Calculated properties

r²SCAN run on monoclinic In8N5P3 (space group Pm), gallium on the indium site (site 5 of 8), 1 in 16 finished: N(E) within ~0.4 eV of E_F = 0.068 states/eV per atom
optB88-vdW run on hexagonal Hf2AlB6(10-10) surface (space group P6/mmm), 18.5 Å film finished: N(E) within ~0.2 eV of E_F = 0.244 states/eV per atom
rVV10 run on Te2Se (space group R3m), neutral Se vacancy, 48-atom cell, Te-rich finished: defect formation enthalpy ΔH_f = 0.93 eV
vdW-DF-C09 run on tetragonal ordered BaIrSn0.5Si0.5 (space group P4mm), neutral silicon vacancy, 24-atom cell finished: N(E) within ~0.4 eV of E_F = 0.640 states/eV per atom
PET-OMAD-S+D3(BJ) (machine-learned potential) run on rhombohedral ordered Mg0.5Zn0.5S0.5Se0.5 (space group R3m) finished: E_f = -1.04 eV per atom
SevenNet-l3i5 (machine-learned potential) run on orthorhombic MgNi3PdAg4 (space group Imm2) finished: polycrystalline shear modulus in the Voigt-Reuss-Hill approximation = 34.54 GPa, E_VRH = 94.56 GPa, Γ-point frequency of the computational cell's topmost phonon branch = 280.8 cm^-1, mixing enthalpy with respect to I4/mmm MgPd4Ag4 and I4/mmm MgNi4Ag4 = 17.52 meV per atom, Poisson's ratio (Voigt–Reuss–Hill average) = 0.369, longitudinal sound velocity v_l (polycrystalline) = 4.337 km/s
r²SCAN-L run on TaSnSe2 (space group P-6m2), (11-20) surface, 8.5 Å film finished: N(E) within ~0.2 eV of E_F = 0.360 states/eV per atom
r²SCAN run on tetragonal uranium oxytelluride (space group P4/nmm), neutral uranium vacancy, 24-atom cell, from the pure elements (remark: doubtful: it includes the strain energy of another functional's geometry) finished: defect formation enthalpy ΔH_f = 4.20 eV
BEEF-vdW run on cubic TiRuCoGe (space group F-43m), neutral germanium antisite on the cobalt site, 32-atom cell finished: N(E) within ~0.4 eV of E_F = 0.543 states/eV per atom, highest spin magnetic moment among all atomic sites = 0.997 μ_B
r²SCAN+D3(BJ) run on triclinic ordered ReS0.5Se0.5Te (space group P-1) finished: V/N = 22.6 Å3/atom
r²SCAN+SOC run on Mg6RhAg (space group I4/mmm), (100) surface, 4.6 Å film (remark: doubtful: it includes the strain energy of another functional's geometry) finished: surface energy γ = 0.96 J/m²
AM05 run on trigonal Na2BeGeAs2 (space group P3m1), neutral germanium antisite on the arsenic site (next to 3 Ge), 54-atom cell, from the pure elements (remark: doubtful: it includes the strain energy of another functional's geometry) finished: defect formation enthalpy ΔH_f = 1.14 eV
optB86b-vdW run on Pt10GeSi4 (space group C2/m) finished: N(E) within ~0.4 eV of E_F = 0.269 states/eV per atom
PBEsol run on rhombohedral LaYSeS(11-20) surface (space group R3m), 4.0 Å film finished: N(E) within ~0.2 eV of E_F = 0.999 states/eV per atom
LDA run on V2MoCr (space group Fm-3m), (110) surface, 8.4 Å film (remark: doubtful: it includes the strain energy of another functional's geometry) finished: surface energy γ = 3.14 J/m²
r²SCAN run on RuNi5 (space group Pmmn), (010) surface, 11.2 Å film finished: average nearest-neighbour interatomic distance = 2.444 Å, distance between the top and bottom atomic planes of the slab = 9.854 Å, shortest interatomic distance d_min = 2.398 Å
MS-B86bl run on Pd9AgBi2 (space group P4/mmm), Au substituting for Pd (site 2 of 4), 1 in 18 finished: N(E) within ~0.4 eV of E_F = 0.588 states/eV per atom
r²SCAN+rVV10 run on trigonal NiCuSn2(10-10) surface (space group P-3m1), 13.9 Å film finished: surface energy γ = 1.34 J/m²
HISS run on hexagonal Zr3FeAl3Si2(10-10) surface (space group P-62m), 22.8 Å film finished: theoretical E_g = 0.00 eV
PBEsol run on hexagonal Mg6In2Ga(10-10) surface (space group P-62m), 6.9 Å film finished: surface energy γ = 0.70 J/m²
PET-OMAD-S (machine-learned potential) run on trigonal ordered Cd0.75Zn0.25S0.75Te0.25 (space group P3m1), neutral zinc antisite on the tellurium site, 32-atom cell, from the pure elements finished: defect formation enthalpy ΔH_f = 1.84 eV
AM05 run on tetragonal Sr2AgGa(1 1 0) surface (space group P4/mmm), 13.5 Å film finished: E_vac − E_F = 1.88 eV
HSE06 run on HfSnS4, phosphorus on the sulfur site (next to 1 Hf and 2 Sn) in a sheet, 12.5% P (remark: doubtful) finished: VBM depth below vacuum = 6.94 eV
HSEsol run on tetragonal Mg3La4Y(1 1 0) surface (space group P4/mmm), 5.4 Å film (remark: doubtful: it includes the strain energy of another functional's geometry) finished: surface energy γ = 0.84 J/m²
PET-MAD-S 1.6 (machine-learned potential) run on monoclinic ordered FrNa0.5Li1.5P (space group Pm) finished: isotropic aggregate V_S = 1.581 km/s, Debye temperature from elastic constants = 174.5 K
HSE06 run on trigonal HfNb3Mo2N6 (space group P3m1), oxygen on the nitrogen site (site 5 of 6), 4.17% O finished: N(E) within ~0.4 eV of E_F = 0.300 states/eV per atom
MEAM (force field) run on MnFe3CoNi (space group P4mm) finished: C44 = 74.84 GPa, Poisson's ratio (Voigt–Reuss–Hill average) = 0.357, longitudinal sound velocity v_l (polycrystalline) = 5.599 km/s, isotropic aggregate V_S = 2.644 km/s, Debye temperature from elastic constants = 390.4 K
MVS run on cubic ScPt7 (space group Fm-3m), neutral platinum vacancy (next to 12 Pt), 32-atom cell finished: N(E) within ~0.4 eV of E_F = 0.892 states/eV per atom
HSE06 run on trigonal CoAuCu4Sn6(10-10) surface (space group P-3m1), 7.1 Å film finished: N(E) within ~0.2 eV of E_F = 0.480 states/eV per atom
HISS run on rhombohedral MgLu2TiO6(11-20) surface (space group R-3), 8.1 Å film finished: electron affinity χ = 1.93 eV
PBEsol run on rhombohedral MgBiO3 (space group R3), lithium on the magnesium site (site 1 of 2), 1 in 8 (remark: doubtful: the moment doesn't fit the electron count, so bands are partly filled on this k-mesh) finished: total spin moment per cell = 0.507 μ_B, highest spin magnetic moment among all atomic sites = 0.038 μ_B
HSE06 run on CuIrS2 (space group P2/m) finished: theoretical min. direct gap = 1.340 eV